crystal  system  method  remark  result
Si(100)-2×1 surface saturated with H–Si–Si–OH dimers, all oriented the same way within a row  surface O atom (bonded to H and Si, and to Zr of the adsorbate; donating an H bond to N; level with the adsorbate-free surface's top heavy atom) beside intact adsorbed Zr(NMe2)4, coverage 0.85 per nm²  r²SCAN+rVV10  at best metastable, as a reacted form is lower  bond distance R(O–H) 1.00 Å; bond distance R(O–Si) 1.68 Å; d(O–Zr_ads) 2.43 Å; H···N distance of the donated hydrogen bond 1.87 Å
(101)-oriented α-cristobalite SiO2 with a single-silanol surface concentration of 4.9 × 10¹⁴ cm⁻²  O atom (in C6H20HfN3O3Zr; bonded to H and Hf; accepting an H bond from O) of the adsorbed product of the step Hf-O-H* + Zr(NMe2)4 → Hf-O-Zr(NMe2)3* + HNMe2 (earlier: HfCl4 binds at O-H and loses Cl as HCl, then H2O replaces the grafted group's Cl with OH, releasing HCl (three times)), coverage 0.61 per nm²  r²SCAN+rVV10  the product may have lower forms  bond distance R(O–H) 0.96 Å; bond distance R(O–Hf) 1.98 Å; H···A distance as acceptor A in O–H···A 1.79 Å; z coordinate relative to the highest non-hydrogen atom of the slab without adsorbate 1.6 Å
a-Al2O3 functionalized with OH at 7.2 groups/nm²  surface O atom (bonded to H and 2 Al; accepting an H bond from O, donating an H bond to Cl, donating an H bond to O; 2.5 Å below the adsorbate-free surface's top heavy atom) beside reacted ClF3 (split into ClFO (with O from the slab, with no bond to the surface) and 2 × F (on Al)), coverage 0.90 per nm²  r²SCAN+rVV10  one small patch, and a learned potential made the glass; the surface is metastable, as it has a lower form; other products may be lower  bond distance R(O–H) 1.02 Å; shortest O–Al bond length 1.80 Å; longest O–Al bond length 1.83 Å; H···O distance of the donated hydrogen bond 1.54 Å; H···Cl distance of the donated hydrogen bond 2.32 Å; H···A distance as acceptor A in O–H···A 1.97 Å
bare, unpassivated (001) surface of the monoclinic polymorph of HfO2  O atom (bonded to H and C, and to Hf of the surface; donating an H bond to O) of intact adsorbed acetic acid, coverage 0.95 per nm²  r²SCAN+rVV10  the surface is metastable, as it has a lower form; at best metastable, as a reacted form is lower; a bond of the surface opens  bond distance R(O–H) 0.98 Å; bond distance R(O–C) 1.49 Å; adsorbate–surface O–Hf bond length 2.27 Å; H···O distance of the donated hydrogen bond 2.20 Å; z coordinate relative to the highest non-hydrogen atom of the slab without adsorbate 0.7 Å